Calculated properties

formula & space group & theory & result \\
\hline
ThSnPo & I4/mmm & DFT (r2SCAN) & phonon-limited electrical resistivity at 300 K in the lowest-resistivity direction 20.87 μΩ·cm \\
BaCaAs & I4/mmm, no. 139 & DFT-PBEsol & phonon-limited electrical resistivity at 300 K in the lowest-resistivity direction 37.39 μΩ·cm; resistivity anisotropy ρ$_{max}$/ρ$_{min}$ 19.01; phonon-limited electrical resistivity at 77 K from the Ziman formula 11.11 μΩ·cm; phonon-limited (1/ρ)(dρ/dT) at T = 300 K 0.35 % per K; Drude relaxation time at 300 K 30.6 fs; PBEsol plasma energy 1.71 eV \\
Th$_{2}$IrN$_{2}$ & I4/mmm, no. 139 & DFT-PBEsol & phonon-limited electrical resistivity at 300 K in the lowest-resistivity direction 9.26 μΩ·cm; resistivity anisotropy ρ$_{max}$/ρ$_{min}$ 6.66; phonon-limited electrical resistivity at 77 K from the Ziman formula 1.83 μΩ·cm; phonon-limited (1/ρ)(dρ/dT) at T = 300 K 0.40 % per K; Drude relaxation time at 300 K 18.3 fs; PBEsol plasma energy 4.55 eV \\
BaBi$_{3}$ & Pm$\bar{3}$m, no. 221 & DFT-PBEsol & phonon-limited electrical resistivity at 300 K in the lowest-resistivity direction 42.89 μΩ·cm; resistivity anisotropy ρ$_{max}$/ρ$_{min}$ 1.00; resistivity of a square wire of width 8 nm at 300 K 57.5 μΩ·cm \\
MgPdAg & P4mm, no. 99 & DFT-PBEsol & phonon-limited electrical resistivity at 300 K in the lowest-resistivity direction 3.28 μΩ·cm; resistivity anisotropy ρ$_{max}$/ρ$_{min}$ 1.34; phonon-limited electrical resistivity at 77 K from the Ziman formula 0.72 μΩ·cm; phonon-limited (1/ρ)(dρ/dT) at T = 300 K 0.36 % per K; Drude relaxation time at 300 K 28.1 fs; PBEsol plasma energy 6.64 eV \\
HfCuSi$_{2}$ & P4/nmm, no. 129 & DFT-PBEsol & phonon-limited electrical resistivity at 300 K in the lowest-resistivity direction 17.12 μΩ·cm; resistivity anisotropy ρ$_{max}$/ρ$_{min}$ 1.62; resistivity of a square wire of width 8 nm at 300 K 34.4 μΩ·cm \\
SrIn$_{2}$ & P6$_{3}$/mmc, no. 194 & DFT (r2SCAN) & phonon-limited electrical resistivity at 300 K in the lowest-resistivity direction 35.00 μΩ·cm; resistivity anisotropy ρ$_{max}$/ρ$_{min}$ 2.26; ρ$_{ph}$(77 K) from Ziman's formula with r2SCAN 8.76 μΩ·cm; phonon-limited temperature coefficient of resistivity α (r2SCAN, 300 K) 0.345 % per K; τ$_{Drude}$ (300 K, r2SCAN) 43.9 fs; r2SCAN plasma frequency 1.61 eV \\
Li$_{2}$AgAl$_{2}$ & R$\bar{3}$m, no. 166 & DFT (r2SCAN) & phonon-limited electrical resistivity at 300 K in the lowest-resistivity direction 5.27 μΩ·cm \\
LaRh$_{2}$Ge$_{2}$ & I4/mmm, no. 139 & DFT-PBEsol & phonon-limited electrical resistivity at 300 K in the lowest-resistivity direction 14.96 μΩ·cm; resistivity anisotropy ρ$_{max}$/ρ$_{min}$ 2.59; phonon-limited electrical resistivity at 77 K from the Ziman formula 4.23 μΩ·cm; phonon-limited (1/ρ)(dρ/dT) at T = 300 K 0.36 % per K; Drude relaxation time at 300 K 12.3 fs; PBEsol plasma energy 3.96 eV \\
VMn$_{2}$B$_{4}$ & Immm, no. 71 & DFT-PBEsol & phonon-limited electrical resistivity at 300 K in the lowest-resistivity direction 13.88 μΩ·cm; average phonon-limited current spin polarization 19 %; magnitude of the mean phonon-limited current spin polarization 19 %; maximum spin polarization of the phonon-limited current over all directions 45 % \\
ThAl2 & P6/mmm & DFT-PBEsol & phonon-limited electrical resistivity at 300 K in the lowest-resistivity direction 15.22 μΩ·cm; resistivity anisotropy ρ$_{max}$/ρ$_{min}$ 1.31; phonon-limited electrical resistivity at 77 K from the Ziman formula 2.54 μΩ·cm; phonon-limited (1/ρ)(dρ/dT) at T = 300 K 0.376 % per K; Drude relaxation time at 300 K 50.1 fs; PBEsol plasma energy 2.43 eV \\
Ti3N2H2 & R-3m & DFT (r2SCAN) & phonon-limited electrical resistivity at 300 K in the lowest-resistivity direction 16.35 μΩ·cm; resistivity anisotropy ρ$_{max}$/ρ$_{min}$ 1.03; ρ$_{ph}$(77 K) from Ziman's formula with r2SCAN 0.95 μΩ·cm; phonon-limited temperature coefficient of resistivity α (r2SCAN, 300 K) 0.461 % per K; τ$_{Drude}$ (300 K, r2SCAN) 11.7 fs; r2SCAN plasma frequency 5.02 eV \\
Hf$_{2}$AlB$_{2}$ & P$\bar{6}$m2, no. 187 & DFT-PBEsol & phonon-limited electrical resistivity at 300 K in the lowest-resistivity direction 14.56 μΩ·cm; resistivity anisotropy ρ$_{max}$/ρ$_{min}$ 3.14; resistivity of a square wire of width 8 nm at 300 K 26.7 μΩ·cm \\
quaternary Heusler MnCoNiSn & F-43m & DFT-PBEsol & phonon-limited electrical resistivity at 300 K in the lowest-resistivity direction 8.50 μΩ·cm; average phonon-limited current spin polarization 90 %; magnitude of the mean phonon-limited current spin polarization 90 %; maximum spin polarization of the phonon-limited current over all directions 90 % \\
SrNiN & P4$_{2}$/mmc, no. 131 & DFT-PBEsol & phonon-limited electrical resistivity at 300 K in the lowest-resistivity direction 3.22 μΩ·cm; resistivity anisotropy ρ$_{max}$/ρ$_{min}$ 33.08; phonon-limited electrical resistivity at 77 K from the Ziman formula 0.51 μΩ·cm; phonon-limited (1/ρ)(dρ/dT) at T = 300 K 0.44 % per K; Drude relaxation time at 300 K 73.3 fs; PBEsol plasma energy 3.75 eV \\
YbYSn$_{4}$ & Amm2, no. 38 & DFT-PBEsol & phonon-limited electrical resistivity at 300 K in the lowest-resistivity direction 14.18 μΩ·cm; resistivity anisotropy ρ$_{max}$/ρ$_{min}$ 1.90; phonon-limited electrical resistivity at 77 K from the Ziman formula 4.23 μΩ·cm; phonon-limited (1/ρ)(dρ/dT) at T = 300 K 0.345 % per K; Drude relaxation time at 300 K 10.5 fs; PBEsol plasma energy 4.76 eV \\
PrNi$_{2}$Si$_{2}$ & I4/mmm, no. 139 & DFT (r2SCAN) & phonon-limited electrical resistivity at 300 K in the lowest-resistivity direction 13.62 μΩ·cm; resistivity anisotropy ρ$_{max}$/ρ$_{min}$ 1.76; ρ$_{ph}$(77 K) from Ziman's formula with r2SCAN 2.89 μΩ·cm; phonon-limited temperature coefficient of resistivity α (r2SCAN, 300 K) 0.37 % per K; τ$_{Drude}$ (300 K, r2SCAN) 10.7 fs; r2SCAN plasma frequency 4.89 eV \\
LiZrSiAs & P4/nmm & DFT-PBEsol & phonon-limited electrical resistivity at 300 K in the lowest-resistivity direction 12.61 μΩ·cm; resistivity anisotropy ρ$_{max}$/ρ$_{min}$ 5.29; phonon-limited electrical resistivity at 77 K from the Ziman formula 1.51 μΩ·cm; phonon-limited (1/ρ)(dρ/dT) at T = 300 K 0.409 % per K; Drude relaxation time at 300 K 24.2 fs; PBEsol plasma energy 3.42 eV \\
CaPd$_{5}$P & P4/mmm, no. 123 & DFT-PBEsol & phonon-limited electrical resistivity at 300 K in the lowest-resistivity direction 9.11 μΩ·cm; resistivity anisotropy ρ$_{max}$/ρ$_{min}$ 1.27; phonon-limited electrical resistivity at 77 K from the Ziman formula 1.67 μΩ·cm; phonon-limited (1/ρ)(dρ/dT) at T = 300 K 0.366 % per K; Drude relaxation time at 300 K 31.7 fs; PBEsol plasma energy 3.81 eV \\
MgGa$_{2}$ & Imma, no. 74 & DFT-PBEsol & phonon-limited electrical resistivity at 300 K in the lowest-resistivity direction 15.55 μΩ·cm; resistivity anisotropy ρ$_{max}$/ρ$_{min}$ 1.53; phonon-limited electrical resistivity at 77 K from the Ziman formula 3.97 μΩ·cm; phonon-limited (1/ρ)(dρ/dT) at T = 300 K 0.34 % per K; Drude relaxation time at 300 K 4.3 fs; PBEsol plasma energy 7.86 eV \\
NbNi$_{6}$Sb & P$\bar{6}$m2, no. 187 & DFT-PBEsol & phonon-limited electrical resistivity at 300 K in the lowest-resistivity direction 25.18 μΩ·cm; resistivity anisotropy ρ$_{max}$/ρ$_{min}$ 1.88; phonon-limited electrical resistivity at 77 K from the Ziman formula 5.06 μΩ·cm; phonon-limited (1/ρ)(dρ/dT) at T = 300 K 0.37 % per K; Drude relaxation time at 300 K 15.4 fs; PBEsol plasma energy 2.95 eV \\
KBi$_{2}$ & Fd$\bar{3}$m, no. 227 & DFT-PBEsol & phonon-limited electrical resistivity at 300 K in the lowest-resistivity direction 26.85 μΩ·cm; resistivity anisotropy ρ$_{max}$/ρ$_{min}$ 1.00; resistivity of a square wire of width 8 nm at 300 K 46.5 μΩ·cm \\
Ta$_{2}$WOs & P4/mmm, no. 123 & DFT-PBEsol & phonon-limited electrical resistivity at 300 K in the lowest-resistivity direction 10.18 μΩ·cm; resistivity anisotropy ρ$_{max}$/ρ$_{min}$ 1.09; phonon-limited electrical resistivity at 77 K from the Ziman formula 1.58 μΩ·cm; phonon-limited (1/ρ)(dρ/dT) at T = 300 K 0.36 % per K; Drude relaxation time at 300 K 22.6 fs; PBEsol plasma energy 4.55 eV \\
ThCr2Si2-type BaRu$_{2}$As$_{2}$ & I4/mmm, no. 139 & DFT (r2SCAN) & phonon-limited electrical resistivity at 300 K in the lowest-resistivity direction 24.85 μΩ·cm; resistivity anisotropy ρ$_{max}$/ρ$_{min}$ 1.62; ρ$_{ph}$(77 K) from Ziman's formula with r2SCAN 4.88 μΩ·cm; phonon-limited temperature coefficient of resistivity α (r2SCAN, 300 K) 0.36 % per K; τ$_{Drude}$ (300 K, r2SCAN) 19.3 fs; r2SCAN plasma frequency 2.98 eV \\